| crystal | symmetry | method | formation energy [eV per atom] |
|---|---|---|---|
| As₂Ga₄GeSe | I4̄2m, #121 | r2SCAN+rVV10 | -0.4 |
| As₄Rb₂Zn₅ | Cmcm, #63 | r2SCAN | -0.4 |
| Na2Pt2Ge | P-3m1 | optB86b-vdW | -0.3 |
| Gd₇InMo₁₂O₄₈ | Cm, #8 | r2SCAN | -2.6 |
| LuBi15Zr8O40 | P1 | r2SCANh | -2.2 |
| Ge₁₁MoTa₁₈ | C2, #5 | r2SCAN | -0.3 |
| AsCuIn₂Se₂ | I4̄m2, #119 | r2SCAN+rVV10 | -0.5 |
| AlF₆Gd | Fm3̄m, #225 | r2SCAN | -4.1 |